{"formula": "GdNb5Os4", "sg": "P4/m", "xc": "DFT (r2SCAN)", "largest atomic magnetic moment [Bohr magnetons]": 7.03, "volume magnetization μ0M [T]": 0.48, "spin polarization ratio at the Fermi energy (absolute value) [%]": 2, "energy by which FM order is favored over the best competing order [meV per magnetic atom]": 0.0}
{"formula": "NiTeO4", "sg": "P-421m", "xc": "r2SCAN+U", "largest atomic magnetic moment [Bohr magnetons]": 1.70, "volume magnetization μ0M [T]": 0.00, "energy by which FM order is favored over the best competing order [meV per magnetic atom]": -17}
{"formula": "Mn12Ge4N3", "sg": "P4/m", "xc": "DFT (r2SCAN)", "largest atomic magnetic moment [Bohr magnetons]": 3.33, "volume magnetization μ0M [T]": 0.00, "spin polarization ratio at the Fermi energy (absolute value) [%]": 0.0, "energy by which FM order is favored over the best competing order [meV per magnetic atom]": -172}
{"formula": "KCuVS3", "sg": "Cmcm", "xc": "DFT (r2SCAN)", "largest atomic magnetic moment [Bohr magnetons]": 1.42, "volume magnetization μ0M [T]": 0.11, "spin polarization ratio at the Fermi energy (absolute value) [%]": 75, "energy by which FM order is favored over the best competing order [meV per magnetic atom]": 2}
{"formula": "Ti2FeBe", "sg": "Fm-3m", "xc": "DFT-PBE", "largest atomic magnetic moment [Bohr magnetons]": 0.31, "volume magnetization μ0M [T]": 0.03, "spin polarization ratio at the Fermi energy (absolute value) [%]": 4, "energy by which FM order is favored over the best competing order [meV per magnetic atom]": 3}
{"formula": "Cs4NiO5", "sg": "C2/m", "xc": "r2SCAN+U", "remark": "the magnetic order is undecided", "largest atomic magnetic moment [Bohr magnetons]": 0.79, "volume magnetization μ0M [T]": 0.05, "energy by which FM order is favored over the best competing order [meV per magnetic atom]": 0.0}
{"formula": "Al3VO6", "sg": "R-3", "xc": "r2SCAN+U", "remark": "the magnetic order is undecided", "largest atomic magnetic moment [Bohr magnetons]": 1.47, "volume magnetization μ0M [T]": 0.00}
{"formula": "Fe3(HPO4)(H2PO4)(OH)6", "sg": "Cm", "xc": "r2SCAN+U+rVV10", "largest atomic magnetic moment [Bohr magnetons]": 4.04, "volume magnetization μ0M [T]": 0.00, "energy by which FM order is favored over the best competing order [meV per magnetic atom]": -89.6}